Simulation summary

| crystal | symmetry | method | result |
|---|---|---|---|
| V2BC | Cmcm | DFT (r2SCAN) | average Bader volume per V atom 8.2 Å^3; average Bader volume per B atom 9.3 Å^3; average Bader volume per C atom 10.6 Å^3 |
| LaNi4Ir | Cmmm | DFT (r2SCAN) | average Bader volume per La atom 18.9 Å^3; average Bader volume per Ni atom 12.4 Å^3; average Bader volume per Ir atom 19.8 Å^3 |
| Zr2Au6Al | C2/m | DFT (r2SCAN) | average Bader volume per Zr atom 13.0 Å^3; average Bader volume per Au atom 21.4 Å^3; average Bader volume per Al atom 9.1 Å^3 |
| C44H32O2P2 | C2 | r²SCAN+rVV10 | average Bader volume per C atom 11.5 Å^3; average Bader volume per H atom 6.8 Å^3; average Bader volume per P atom 17.0 Å^3; average Bader volume per O atom 13.4 Å^3 |
| CaNiSi₃ | No. 107 | DFT (r2SCAN) | average Bader volume per Ca atom 12.6 Å^3; average Bader volume per Ni atom 15.8 Å^3; average Bader volume per Si atom 17.1 Å^3 |
| Y₄Mg₃Ir₂ | No. 10 | DFT (r2SCAN) | average Bader volume per Y atom 20.0 Å^3; average Bader volume per Mg atom 23.8 Å^3; average Bader volume per Ir atom 36.8 Å^3 |
| NdMo₆S₈ | No. 148 | DFT (r2SCAN) | average Bader volume per Nd atom 19.5 Å^3; average Bader volume per Mo atom 13.2 Å^3; average Bader volume per S atom 22.5 Å^3 |
| MoRu₆Al₅ | No. 71 | DFT (r2SCAN) | average Bader volume per Mo atom 12.6 Å^3; average Bader volume per Ru atom 20.7 Å^3; average Bader volume per Al atom 5.1 Å^3 |